DFT results

TiN(111) + 1 ML O (next-layer N sites) + 1/3 ML H (on O), bis(cyclopentadienyl)cobalt adsorbed, simulation cell cross-section 0.93 nm² by RPBE//r2SCAN+rVV10 (remark: not checked against measurements) => adsorption energy for molecular (undissociated) adsorption, negative if favorable 0.06 eV
reaction InI₃(g) → InI₂(g) + I(g) by ωB97M-V//ωB97X-D3(BJ) (remark: not checked against measurements) => energy required to break the bond at T = 0 K 2.50 eV
gaseous IrCp by PBE0-D3(BJ)//ωB97X-D3(BJ) (remark: the singlet is spin-contaminated, so the true gap may be twice this; strong spin-orbit coupling is left out) => singlet–triplet splitting E(S) − E(T) 30.0 kJ/mol
α-quartz SiO2(0001) with 9.7 geminal silanols per nm², N atom (in C11H25HfN3; bonded to H, 2 C and Hf; donating an H bond to O; N-C 1.47 to 1.48 Å, N-Hf 2.39 Å) of reacted HfCp(NMe2)3 (turned into C11H25HfN3 (with H2 from the slab, on O)), coverage 0.70 per nm² by PBEsol ΔSCF on r2SCAN+rVV10 geometries (remark: its lab check passed, but had no case like this; other products may be lower) => N 1s binding energy (referenced to the vacuum level of the adsorbate-free surface, calibrated to one measured line) 406.14 eV
InGaZnO₄ (amorphous, quench rate = 270 K/ps), In atom (neighbours O at 2.09, 2.10, 2.14, 2.23, 2.26 and 2.51 Å; nearest metal Ga at 2.99 Å; 2.77 Å from the defect) at interstitial H (charge +1; as a hydroxyl; nearest metals Ga at 2.3 Å, Zn at 2.5 Å, Zn at 2.7 Å, In at 2.8 Å and In at 3.5 Å) by r2SCAN ΔSCF (remark: not checked against measurements; a learned potential made the glass; includes a lasting rearrangement of the glass; without the cell's charged background, about 0.2 eV higher per unit of positive charge) => ΔE_B(In 3d) with respect to the pristine-film In average 0.05 eV
splitting of surface-bound SiHN(CH₃)₂ into surface-bound N(CH₃)₂ and SiH on the Si-terminated (210) face of HfSi (b shortest, a longest) by rev-vdW-DF2 (remark: not checked against measurements) => reaction energy at infinite separation of the adsorbed species 0.66 eV
gas-phase decomposition of the TeCl(NCO)⁻ anion to NCO⁻ and neutral TeCl by ωB97M-V//ωB97X-D3(BJ) (remark: not checked against measurements) => ΔE_diss(0 K) 1.61 eV
gas-phase reaction MoO2Br2 + SiH(NH2)3 → MoH(O)2Br + SiBr(NH2)3, second reactant: a molecular model of a hydride on nitride; surface modeled: silicon nitride by ωB97X-D3(BJ) (ωB97X-V for some structures) (remark: another of the model's groups binds in the highest saddle, which may lie too low) => entropy of activation at 298 K with respect to the free reactants (singlet channel, 1 bar standard state) -200.6 J/(mol K), zero-point vibrational energy contribution to the enthalpy of activation from separated reactants along the singlet path 8.5 kJ/mol
hexagonal La₂O₃, vacant La site (VLa), charge 0, spin 1/2, about C1 symmetry, nucleus: O with 4 La at 2.37 to 2.49 Å, 3.76 Å from the atom with the most spin by r2SCAN on HSE06 geometries (remark: a lower, rearranged state exists; the state is in doubt; in a test radical the isotropic part was over 25% off the all-electron value) => isotropic hyperfine parameter a for ¹⁷O -3.82 MHz, ¹⁷O anisotropic HFCC A_aniso (A∥ = A_iso + 2A_aniso) -3.46 MHz
freestanding (001)-oriented HfO₂ thin film 6 cation layers thick, cut from the ferroelectric orthorhombic Pca2_1 phase, polar axis c, 1×2 cell, with 2 × (OH⁻ added on the positive face and H⁺ added on the negative face), doped with 1 N for O and 1 F for O per 52 Å² cell, dopants in the outermost cation layer at the polarization's positive face by r2SCAN+rVV10 (remark: not checked against measurements; includes a lasting rearrangement of the host) => shortest F–N distance 5.29 Å, change in bond vectors far from the dopant atoms (mean) 0.02 Å
H2 adsorbed on Ru(0001) precovered with 1.3 dmbd per nm², 1.59 nm² cell, dmbd: 2,3-dimethylbutadiene by optB88-vdW//rev-vdW-DF2 (remark: the same calculation in rev-vdW-DF2 missed its lab check on clean surfaces) => E_ads (negative if bound) -0.40 eV
otherwise bare Si(001)-2×1 surface with a full top layer of Sb atoms, neutral Sn atom on Si's site, periodic surface cell, 2.36 nm² by r2SCAN+rVV10 (remark: includes a rearrangement of the surface) => mean length of the Sn atom's bonds to the host (in the third atomic layer (under a dimer row)) 2.52 Å
SiMe3F adsorbed on bare C54-TiSi2(001), coverage 0.64 per nm², reacted: split into SiC3H9 (on Si and Ti) and F (on Ti), 1 Si-F bond opened by rev-vdW-DF2 (remark: not checked against measurements; the thin slab distorts; the surface is metastable, as it has a lower form; other products may be lower) => reactive adsorption energy relative to the gas-phase molecule (negative = exothermic) -1.32 eV
gas-phase electron-impact dissociative ionization CHF₂CF₂ + e⁻ → H⁺ + C₂F₄ + 2e⁻, parent molecule: 1,1,2,2-tetrafluoroethyl radical by CCSD(T)//ωB97X-D3(BJ) (remark: not checked against measurements) => thermochemical threshold at 0 K 15.71 eV
Mg-Hf co-doped wurtzite GaN with 8.33% Mg and 8.33% Hf on the cation sites, (0001) film, ε_xx = ε_yy = -2%, single SQS cell (Ga₄₀Mg₄Hf₄N₄₈) by r2SCAN+rVV10 (remark: not checked against measurements) => longitudinal acoustic velocity along c (open circuit) 7.58 km s⁻¹
gaseous SiMe3Br, name: bromotrimethylsilane by ωB97M-V//ωB97X-D3(BJ) (remark: not checked against measurements; the ion is at best metastable) => AEA to a weakly bound anionic complex of fragments -0.68 eV, VDE of the anion (dissociated into weakly bound fragments) 3.34 eV
In-Ga-Zn oxide (amorphous, 1:4:1 metal atomic ratio), Ga atom (bonded to 5 O; 3.06 Å from the defect) at an O vacancy holding one H (charge +1; as H on metal; the missing O was bonded to 3 Ga; nearest metals Ga at 1.8 Å, Ga at 2.0 Å, Ga at 2.2 Å, Ga at 3.1 Å and Zn at 3.1 Å) by r²SCAN (remark: such values missed their lab check; a learned potential made the glass) => NQCC C_Q for Ga-71 -19.4 MHz, quadrupole asymmetry parameter η 0.85
substrate-free Hf₀.₅Zr₀.₅O₂ film 8 cation layers thick, cut parallel to the (100) plane of the tetragonal P42/nmc crystal, indices based on a 3.6 × 3.6 × 5.2 Å unit cell, alternating Hf/Zr layers, 2 substitution(s) of 2 F for one O per 37 Å² on each side by r2SCAN+rVV10 (remark: not checked against measurements; it may have no barrier to the lower form; only metastable) => average net cation charge from Bader analysis in cation layer 1 from the surface, mean of both surfaces 2.70 e, average net cation charge from Bader analysis in cation layer 2 from the surface, mean of both surfaces 2.71 e, average net cation charge from Bader analysis in cation layer 3 from the surface, mean of both surfaces 2.68 e, average net cation charge from Bader analysis in cation layer 4 from the surface, mean of both surfaces 2.68 e
gaseous YH2⁻, anion of: yttrium dihydride by ωB97M-V//ωB97X-D3(BJ) => lowest-energy spin multiplicity 1
rutile SnO₂ (P4₂/mnm, no. 136), substitutional N on the O site (NO), charge 0, spin 1/2, about C2v symmetry, nucleus: Sn with 6 O at 2.04 to 2.07 Å, 4.7 Å from the atom with the most spin by DD-PBE0 on HSE06 geometries (remark: the isotropic part lacks core polarization) => Fermi contact term of the ¹¹⁹Sn hyperfine interaction 22.8 MHz, anisotropic ¹¹⁹Sn hyperfine coupling constant b (A∥ = a + 2b) 0.62 MHz
gas-phase dissociation NHiPr⁺ (rearranged) → NiPr + H⁺, parent molecule: isopropylaminyl radical by ωB97M-V//ωB97X-D3(BJ) (remark: not checked against measurements) => ΔE_diss(0 K) 12.31 eV
CdI2-type HfS₂, interstitial Cu atom (Cuᵢ) by DD-RSH-CAM (remark: this charge state isn't settled) => minimum Cu–S interatomic distance in charge state +1 2.26 Å, minimum Cu–S interatomic distance in charge state 0 2.27 Å
gaseous Ir(C2H4)2, name: bis(ethylene)iridium by ωB97M-V without VV10//ωB97X-D3(BJ) => electric dipole moment 0.00 D
gaseous ZrF2(OH)⁻, singlet, anion of: difluoro(hydroxo)zirconium by ωB97X-D3(BJ) => distance between the central Zr atom and a coordinating F atom 1.959 Å, Zr–O separation 1.990 Å, bond angle ∠(F–Zr–F) 120 degrees, θ_min(F–Zr–O) 119 degrees, maximum F-Zr-O angle 120 degrees